Simulation summary

According to DFT-LDA, N substituting for P (site 3 of 3) in In5GaP3As3 (Pmm2) (1 in 6) (remark: doubtful: it includes the strain energy of another functional's geometry) has a ΔE_sub of 0.8 eV.

According to PET-OMAD-S (machine-learned potential), SrMgHfPt2 (I-4m2) has a Hill shear modulus of 31.06 GPa, a Hill Young's modulus EH of 83.71 GPa, an elastic constant C11 of 120.2 GPa, an elastic constant C12 of 71.51 GPa, an elastic constant C13 of 73.27 GPa and an elastic constant C33 of 154.3 GPa.

According to PET-OMAD-S (machine-learned potential), a (11-20)-oriented trigonal Au2SrYZn2 surface (P-3m1, #164) (6.8 Å thin film) has a surface energy γ of 1.0 J m⁻².

According to r2SCAN meta-GGA, monoclinic Hg3Mg6S2Se4Te3 (Cm, #8) has an electron band mass of 0.13 mₑ.

At the HSE06+D3 level, rhombohedral magnesium telluride (R-3m, #166) shows a cell parameter a of 4.614 Å, a c-axis lattice parameter of 21.43 Å, a crystallographic density Dx of 3.830 g cm⁻³, an average nearest-neighbour interatomic distance of 2.777 Å and an average spacing between adjacent layers of 7.143 Å. As measured, MgTe (wurtzite, P63mc) has a density of 3.85 g/cm³.

At the HSE06 hybrid DFT level, tetragonal Pd4Sb4Zr3 (I-42m, #121) shows an atomic volume of 23 Å³ per atom.

According to WC, the (001) surface of SC16 GaAs (Pa-3) (6.9 Å film) has an ionization potential (IP) of 5.2 eV. In experiments on GaAs (F-43m), the ionisation energy is 5.58 eV ((001) face, c(4x4) reconstruction, work function plus Fermi level position 0.73 eV).

According to GGA-PBEsol, tetragonal Au3Pd4Sn (I4/mmm, #139) has a min. optical phonon freq. at Γ (imag. as negative) of 85.95 1/cm.

According to r2SCAN meta-GGA, a neutral Ni vacancy (5-fold site) in Sr2CuNi3Sb4 (P-4m2) (30-atom cell, from the pure elements) has an energy of formation of 0.5 eV.

At the mBEEF level, Fe replacing Sb in tetradymite-type Sb2SeTe2 (1 out of 14) shows a total spin moment per cell of 5.002 μB and a max. atomic spin moment ms of 3.643 μB.

According to HSE06 hybrid DFT, In replacing Sb in hexagonal C2CuSbSc4 (P-6m2, #187) (1 out of 4) has a ΔE_sub of 0.4 eV.

According to HSE06 hybrid DFT, monoclinic OsRuTe4 (P2/m, #10) has a theoretical energy gap of 1.0 eV.

At the HISS level, a (11-20)-oriented trigonal CdMgSe3Zn surface (P3m1, #156) (10.4 Å thin film) shows an ionization potential (IP) of 6.7 eV.

At the HSE06 hybrid DFT level, La2Pd4Ge3Si (P-4m2) shows an electronic DOS in a window of about ±0.4 eV centered on the Fermi energy of 0.405 states/eV per atom.

According to r2SCAN+rVV10, Ag substituting for Cu in LaCu3O4 (Pm-3n) (1 in 12) has an electronic DOS in a window of about ±0.4 eV centered on the Fermi energy of 0.374 states/eV per atom.

At the GGA-PBEsol level, Al replacing Sn (site 1 of 3) in monoclinic As6Bi2Sn3 (Cm, #8) (1 out of 9) shows a cell parameter a of 7.139 Å, a length of lattice vector b of 4.098 Å, a c-axis lattice parameter of 18.40 Å, an average nearest-neighbor distance at the 6-coordinate dopant site of 2.729 Å and a ΔV/V (per-atom volumes) of -1.001 %.